{"formula": "Mn3FeCo10", "sg": "Pm, monoclinic", "xc": "DFT-r2SCAN", "remark": "doubtful", "density of electronic states g(E) within roughly 0.4 eV on either side of the Fermi level [states/eV per atom]": 0.821, "spin polarization P close to the Fermi level [%]": -49.47, "largest atomic spin magnetic moment [μ_B]": 3.393, "ΔH_mix relative to Mn2Co5 (R-3m) and Fe2Co5 (R-3m) [meV atom⁻¹]": -16.31}
{"formula": "IrCo6Ni5", "sg": "Cmmm, orthorhombic", "case": "copper replacing cobalt (next to 4 Co, 2 Ir and 6 Ni), 1 of 18 replaced", "xc": "DFT-r2SCAN", "density of electronic states g(E) within roughly 0.4 eV on either side of the Fermi level [states/eV per atom]": 0.859, "spin polarization P close to the Fermi level [%]": -63.43, "total spin magnetic moment of the cell [μ_B]": 45.73, "largest atomic spin magnetic moment [μ_B]": 2.039}
{"formula": "Zr3Nb2Ge3", "sg": "P63/mcm", "case": "neutral Ge vacancy, 32-atom cell", "xc": "r2SCAN+D3(BJ)", "density of electronic states g(E) within roughly 0.4 eV on either side of the Fermi level [states/eV per atom]": 0.573}
{"formula": "Mg3Y3RhCuZn", "sg": "P3", "xc": "DFT-HSE06", "density of electronic states g(E) within roughly 0.4 eV on either side of the Fermi level [states/eV per atom]": 0.661}